compound	case	theory	remark	result
hydrogen-terminated silicon (100)-(2×1) with one hydrogen atom at each end of every dimer	band of the bend of SiH bonded to three Si (2 modes per cell) at the reacting site after the step Si-H* + HfI4 → Si-HfI3* + HI, 1.2 nm² cell	r2SCAN+rVV10	not checked against measurements; this method's intensities are noisy on Si and Ge, and weak ones by twofold or more; the product may have lower forms	infrared intensity (per cell, field normal to the surface) 0.2 km/mol
SiO2(101) (α-cristobalite, 4.9 single silanols/nm²)	band of the bend of CH bonded to two C and Ru (mixed with the C-C stretch of CH bonded to two C and Ru; the 4th highest in wavenumber of 5 such; 2 modes per cell) at the reacting site after the step O-H* + Ru(EtCp)(dmpd) → O-Ru(EtCp)* + Hdmpd (dmpd = 2,4-dimethylpentadienyl), 1.6 nm² cell	rev-vdW-DF2	not checked against measurements; the product may have lower forms	infrared intensity (per cell, field normal to the surface) 15 km/mol
Si0.5Ge0.5(100)-(2×1) at 1 ML H coverage (one H on each dimer atom)	band of the rock of CH3 bonded to N (mixed with the antisymmetric deformation of CH3 bonded to N; the highest in wavenumber of 3 such; 3 modes per cell) at the reacting site after the step Si-H* + Hf(NMe2)4 → Si-Hf(NMe2)3* + HNMe2, 1.2 nm² cell	r2SCAN+rVV10	not checked against measurements; this method's intensities are noisy on Si and Ge, and weak ones by twofold or more; one random arrangement of the alloy; the product may have lower forms	infrared intensity (per cell, field normal to the surface) 11 km/mol
Ge(001)-(2×1) surface terminated with hydrogen except at the reaction site	band of the antisymmetric Si-H stretch of SiH3 bonded to Ge (4 modes per cell) at the reacting site after the step Si2H6(g) → SiH3* + SiH3* (at the two atoms of one dimer (bare Ge and bare Ge)), 2.6 nm² cell	rev-vdW-DF2	not checked against measurements; the product may have lower forms	infrared intensity (per cell, field normal to the surface) 21 km/mol
hydroxylated m-HfO2(-111) (2.3 terminal OH and 2.3 μ-OH per nm²)	band of the O-H stretch of hydrogen-bonded OH bonded to two Hf (one mode per cell) at the reacting site after the step OH* + EtSH → SEt* + H2O, 1.3 nm² cell	DFT (PBEsol)	not checked against measurements; the product may have lower forms; rough, from few k-points	infrared intensity (per cell, summed over both in-plane directions) 2300 km/mol
β-phase Si3N4 (0001) surface with areal densities of 6.0 NH2/nm² and 6.0 NH/nm²	band of the symmetric Si-H stretch of SiH2 bonded to I and N (one mode per cell) at the reacting site after the step N-H* + SiH2I2 → N-SiH2I* + HI, 1.5 nm² cell	r2SCAN+rVV10	not checked against measurements; the product may have lower forms	infrared intensity (per cell, field normal to the surface) 13 km/mol
hydroxylated α-Al2O3(0001) slab bearing 15.3 bridging OH per square nanometer of surface	band of the bend of OH bonded to two Al (the higher in wavenumber of 2 such; one mode per cell) at the reacting site before the step O-H* + SiH2Cl2 → O-SiH2Cl* + HCl, 1.4 nm² cell	DFT (PBEsol)	not checked against measurements; rough, from few k-points	infrared intensity (per cell, summed over both in-plane directions) 54 km/mol
clean Ru(0001) surface	band of the in-plane vibration of H bonded to three Ru (the higher in wavenumber of 2 such; one mode per cell) at the reacting site after the step aniline → NHPh* + H* (aniline dissociates at a bond to H), 1.0 nm² cell	DFT (PBEsol)	not checked against measurements; the product may have lower forms	infrared intensity (per cell, field normal to the surface) 0.1 km/mol